DFT results

compound & symmetry & case & functional & remark & result \\
\hline
rock-salt indium(II) selenide & Fm$\bar{3}$m & +1.5% (001) biaxial strain & PBEsol+SOC & doubtful: the k-mesh, or the interpolation on it, may be too coarse & energy difference ΔE with respect to the unstrained lattice 3.446 meV/atom; direction-averaged in-plane stress σ$_{ip}$ (positive for tension) 1.183 GPa \\
S$_{2}$Se$_{4}$W$_{2}$Zr & C2 & - & HSE06 & - & theoretical E$_{gap}$ 0.00 eV \\
CuGa$_{4}$InTe$_{8}$ & P$\bar{4}$2m & - & PBEsol & - & formation energy -0.26 eV/atom \\
Fr$_{2}$H$_{6}$Pd & Fm$\bar{3}$m & under an applied pressure of 3 GPa & HSE06 & - & theoretical direct band gap 4.184 eV \\
Y6AlSn & P4/mmm & on the lattice of Sc6AlSn & PBEsol & - & theoretical E$_{gap}$ 0.00 eV \\
AgInSe$_{2}$SnTe$_{2}$ & P1 & - & HSE06 & - & cell volume per atom 32.3 Å³/atom \\
Sc2GaP & R-3m & - & r2SCAN+SOC & - & density of electronic states g(E) within roughly 0.2 eV on either side of the Fermi level 0.398 states/eV per atom; mean Fermi velocity ⟨v$_{F}$⟩ 5.735 10⁵ m/s \\
AsAu$_{3}$S$_{4}$ & Pmn2$_{1}$ & - & r2SCAN+D4 & - & cell volume per atom 24.0 Å³/atom \\
In$_{2}$Ni$_{3}$Ti & P4/mmm & - & r2SCAN & - & ρ(300 K) 22.9 μΩ·cm \\
InAlCl6 & C2 & - & r2SCAN+D3(BJ) & - & direction-averaged hole mass m$_{h}$ (harmonic mean) 2.142 m0 \\
AlZr3 & P-6m2 & - & r2SCAN & - & density of electronic states g(E) within roughly 0.2 eV on either side of the Fermi level 1.022 states/eV per atom; mean Fermi velocity ⟨v$_{F}$⟩ 3.125 10⁵ m/s; direction-averaged ω$_{p}$ 3.938 eV; basal-plane Drude plasma energy ħω_p 4.126 eV; Drude plasma frequency for light polarized along c 3.530 eV; bulk resistivity × MFP, directional mean 12.52 10⁻¹⁶ Ω m² \\
Zr2CrMn2Fe & C2/m & - & PBEsol & doubtful & formation energy -0.21 eV/atom \\
BaPbCdO2Br2 & Cm & - & r2SCAN & - & direction-averaged hole mass m$_{h}$ (harmonic mean) 2.105 m0 \\
HgZn3Te4 & P3m1 & - & PBEsol & - & theoretical E$_{gap}$ 0.39 eV \\
CsS$_{2}$Sc & P6$_{3}$/mmc & under an applied pressure of 1.5 GPa & r2SCAN+D3(BJ)-ATM & - & cell volume per atom 24.9 Å³/atom \\
CdN$_{2}$Si & I$\bar{4}$2d & under an applied pressure of 2 GPa & r2SCAN & without LO-TO splitting & maximum zone-center phonon frequency (no LO-TO splitting) 933 cm⁻¹ \\